DFT results

formula  space group  theory  remark  result
Er2Ir6B  Fm-3m  DFT (PBEsol)  -  modulus of rigidity 131 GPa; Young's modulus 335 GPa
I4/mmm In(001) on Fm-3m PrN(100)  -  r2SCAN+rVV10 with HSE06 band edges  this method failed a lab check: a barrier's change between two metals on one substrate; 4f levels left out  Schottky barrier to the conduction band -0.434 eV; Schottky barrier to the valence band 0.852 eV
hexagonal Ru(10-11)/orthorhombic NiSi(111) interface, fit 2  -  r2SCAN+rVV10  -  work of separation 4.95 J/m^2; minimum interfacial distance 2.31 Å; work function of Ru minus that of NiSi 0.251 eV
Ta(110)/TiO<sub>2</sub>(100) (rutile structure) interface  -  r2SCAN+rVV10  -  equilibrium interfacial distance d<sub>0</sub> 1.36 Å
film of cubic ZrO<sub>2</sub>(111) on rhombohedral B<sub>6</sub>As(0001)  -  r2SCAN+rVV10 with HSE06 band edges  -  valence band offset of ZrO<sub>2</sub> with respect to B<sub>6</sub>As -2.36 eV; conduction band offset of ZrO<sub>2</sub> with respect to B<sub>6</sub>As -0.758 eV
Rh(001) on SnO2-ended BaSnO3(001) (cubic perovskite structure)  -  r2SCAN+rVV10 with HSE06 band edges  -  Schottky barrier to the conduction band 0.533 eV
MoSTe/MoTeS vdW heterojunction  -  r2SCAN+rVV10 with HSE06 band edges  unreliable, as it has next to no gap; this method failed a lab check: barrier for holes  valence band offset of MoTeS with respect to MoSTe -1.13 eV
MoSSe/PtTeS vdW heterojunction  -  HSE06 with r2SCAN's spin-orbit shift  -  computed band gap E<sub>g</sub> of PtTeS 1.23 eV; computed band gap E<sub>g</sub> of MoSSe 1.94 eV